First-principles data

1. Rb2PdH6 [Fm-3m]: PBEsol electron effective mass m* 0.71 m₀
2. monoclinic Hf$_2$TiSiO$_8$ [P2/m, #10], under 9 GPa pressure: rev-vdW-DF2 (remark: doubtful) electron effective mass m* 1.32 m₀
3. TeO3 [R-3c], -0.8% uniaxial strain along [0001]: SG4 electron effective mass m* 0.51 m₀
4. SnPbCd2Br4I4 [P-1], +1.5% biaxial strain in the (100) plane: HSE06 electron effective mass m* 0.37 m₀
5. monoclinic SrMg$_2$PbTe$_4$ [P2/m, #10]: WC (remark: doubtful) electron effective mass m* 0.20 m₀
6. YbYO4 [Cm]: HSE06 electron effective mass m* 1.01 m₀
7. WZ AlAs, uniaxial strain ∥ [0001]: +1%: rVV10 electron effective mass m* 0.09 m₀; vs experiment: unstrained AlAs (zincblende, F-43m): electron mass = 0.35 m_e (X minimum)
8. monoclinic SnSi$_4$O$_9$ [C2, #5], under 3 GPa pressure: PBEsol (remark: doubtful) electron effective mass m* 1.51 m₀
9. FrKGaAgCl6 [F-43m]: SCAN electron effective mass m* 0.29 m₀
10. tetragonal BeCd$_3$S$_4$ [I$\bar{4}$2m, #121], uniaxial strain ∥ [110]: -1%: HSE06 electron effective mass m* 0.21 m₀
11. trigonal Sr$_2$CdH$_6$ [P$\bar{3}$m1, #164], in the unit cell of Sr$_2$MgH$_6$: M06-SX electron effective mass m* 0.34 m₀
12. SrLa2SnO6 [R3], -1% biaxial strain in the (0001) plane: HSE06 electron effective mass m* 0.50 m₀
13. CO2 [P42/mnm], at 4 GPa: MVS electron effective mass m* 0.81 m₀
14. orthorhombic MgB$_4$ [Pnma, #62]: HSE06 electron effective mass m* 0.44 m₀
15. trigonal Ba$_3$HfMn$_2$O$_9$ [P$\bar{3}$m1, #164], shear strain of +1.5% between the [0001] and [11$\bar{2}$0] directions: PBEsol (remark: doubtful) electron effective mass m* 0.60 m₀
16. tetragonal CsAuSe$_2$ [P4/mbm, #127]: HSE06 electron effective mass m* 0.53 m₀
17. β-KrF2 [P42/mnm]: GLLB-SC (remark: doubtful) electron effective mass m* 2.13 m₀
18. cubic CsPbBr$_3$ [Pm$\bar{3}$m, #221]: r²SCAN (remark: doubtful: differences from other cells or methods may come from unequal k-meshes, smearings or other settings) electron effective mass m* 0.23 m₀
19. ScHSSe [Cmc21], +2% biaxial strain in the (010) plane: rev-vdW-DF2 electron effective mass m* 0.93 m₀
20. tetragonal LuAgS$_2$ [I4$_1$md, #109]: HSE06 electron effective mass m* 0.27 m₀
21. KNiSbBr2Cl4 [C2]: SCAN+rVV10 electron effective mass m* 4.38 m₀
22. C5H4I2OS2 [C2/c]: r2SCAN+D3(BJ)-ATM electron effective mass m* 1.02 m₀
23. YZrSbO6 [P-31m]: PBEsol electron effective mass m* 0.57 m₀
24. rhombohedral CdCN$_2$ [R$\bar{3}$m, #166], -2.4% equibiaxial strain in (0001), other strain components zero: vdW-DF-cx electron effective mass m* 0.71 m₀
25. C34H44 [P-1], at 3 GPa: r2SCAN+D3(BJ) electron effective mass m* 2.26 m₀
26. monoclinic Cu$_2$SiS$_3$, +3% equibiaxial strain in (001), other strain components zero: r2SCAN+D3(BJ)-ATM electron effective mass m* 0.24 m₀
27. rhombohedral Sc$_6$WO$_{12}$ [R$\bar{3}$, #148], under 4.5 GPa pressure: AK13 (remark: doubtful) electron effective mass m* 5.85 m₀
28. rhombohedral perovskite KNbO$_3$, shear strain of +0.75% between the [11$\bar{2}$0] and [1$\bar{1}$00] directions: PBEsol electron effective mass m* 0.65 m₀
29. tetragonal KLaSn$_2$O$_6$ [I$\bar{4}$2m, #121], (001)-plane biaxial strain: -2%: PBEsol electron effective mass m* 0.33 m₀
30. GeO2 [Pbca]: PBEsol electron effective mass m* 0.23 m₀
31. tetragonal TiSiO$_4$ [I4$_1$/a, #88]: PBEsol (remark: doubtful) electron effective mass m* 3.05 m₀
32. monoclinic C$_6$H$_{12}$N$_2$Te$_4$Sn [C2/c, #15]: PBEsol electron effective mass m* 1.81 m₀